Computed values

RbCu2F4 [I41/a]; DFT (r2SCAN); nearest neighbours (Cu–F): 1.96 Å; nearest neighbours (Rb–F): 2.83 Å
Hf4IrCu [P4/mmm]; DFT (r2SCAN); nearest neighbours (Hf–Ir): 2.82 Å; nearest neighbours (Hf–Cu): 2.84 Å
Y2Fe2Al2C [C2/m]; DFT (r2SCAN); nearest neighbours (Fe–C): 1.88 Å; nearest neighbours (Y–C): 2.49 Å; nearest neighbours (Fe–Al): 2.50 Å
Hf6PdAs2 [P-62m]; DFT (r2SCAN); nearest neighbours (Hf–Pd): 2.64 Å; nearest neighbours (Hf–As): 2.82 Å
Sr3Cu2Ga2 [Pbcm]; DFT (r2SCAN); nearest neighbours (Cu–Ga): 2.62 Å; nearest neighbours (Sr–Cu): 3.07 Å; nearest neighbours (Sr–Ga): 3.11 Å
MnCo3P4 [Pm]; DFT (r2SCAN); nearest neighbours (Mn–P): 2.18 Å; nearest neighbours (Co–P): 2.20 Å
CsHgPuSe3 [Cmcm]; r²SCAN+rVV10; nearest neighbours (Hg–Se): 2.60 Å; nearest neighbours (Pu–Se): 2.95 Å; nearest neighbours (Cs–Se): 3.59 Å
Sr2Al3Sn [R-3m]; DFT (r2SCAN); nearest neighbours (Al–Al): 2.90 Å; nearest neighbours (Al–Sn): 3.05 Å; nearest neighbours (Sr–Sn): 3.41 Å
Nb3W4Cr [P4/mmm]; DFT (r2SCAN); nearest neighbours (W–Cr): 2.68 Å; nearest neighbours (Nb–W): 2.77 Å
NiPd2Pt [P4/mmm]; DFT (r2SCAN); nearest neighbours (Ni–Pt): 2.71 Å; nearest neighbours (Pd–Pd): 2.71 Å
CdGa2SeS3 [P1]; DFT (r2SCAN); nearest neighbours (Ga–S): 2.28 Å; nearest neighbours (Ga–Se): 2.41 Å; nearest neighbours (Cd–S): 2.54 Å
C24H26N6O4 [P-1]; r²SCAN+rVV10; nearest neighbours (H–O): 1.03 Å; nearest neighbours (C–H): 1.07 Å; nearest neighbours (C–O): 1.22 Å; nearest neighbours (C–N): 1.33 Å; nearest neighbours (C–C): 1.37 Å
FeCu5Ga2 [P4/mmm]; DFT (r2SCAN); nearest neighbours (Cu–Cu): 2.55 Å; nearest neighbours (Cu–Ga): 2.55 Å; nearest neighbours (Fe–Cu): 2.58 Å
Y10Si3Sb3 [P-62m]; DFT (r2SCAN); nearest neighbours (Y–Si): 2.96 Å; nearest neighbours (Y–Sb): 3.00 Å; nearest neighbours (Y–Y): 3.07 Å
Sr2Ca3Pd4 [P21/c]; DFT (r2SCAN); nearest neighbours (Pd–Pd): 2.74 Å; nearest neighbours (Ca–Pd): 2.96 Å; nearest neighbours (Sr–Pd): 3.22 Å
MnFeSb [Pnma]; DFT (r2SCAN); nearest neighbours (Fe–Fe): 2.46 Å; nearest neighbours (Mn–Fe): 2.61 Å; nearest neighbours (Fe–Sb): 2.65 Å
La2O3 [R-3c]; DFT (r2SCAN); nearest neighbours (La–O): 2.40 Å
CaLa2Bi2 [P4/mbm]; r²SCAN+rVV10; nearest neighbours (La–Bi): 3.28 Å; nearest neighbours (Ca–Bi): 3.29 Å
ScCrPd4Ga2 [P4/mmm]; DFT (r2SCAN); nearest neighbours (Cr–Pd): 2.73 Å; nearest neighbours (Pd–Ga): 2.73 Å; nearest neighbours (Sc–Pd): 2.75 Å
La4PCl5 [C2/m]; r²SCAN+rVV10; nearest neighbours (La–P): 2.76 Å; nearest neighbours (La–Cl): 2.90 Å
Rh2PtGa [P4/mmm]; DFT (r2SCAN); nearest neighbours (Rh–Ga): 2.70 Å; nearest neighbours (Rh–Pt): 2.70 Å
RbCoHfS3 [P21/m]; DFT (r2SCAN); nearest neighbours (Co–S): 2.28 Å; nearest neighbours (Hf–S): 2.50 Å; nearest neighbours (Rb–S): 3.29 Å
Y2ScAg [Imm2]; DFT (r2SCAN); nearest neighbours (Sc–Ag): 2.85 Å; nearest neighbours (Y–Ag): 3.11 Å
Cs2NiFeS4 [Fddd]; r²SCAN+rVV10; nearest neighbours (Ni–S): 2.20 Å; nearest neighbours (Fe–S): 2.21 Å; nearest neighbours (Cs–S): 3.54 Å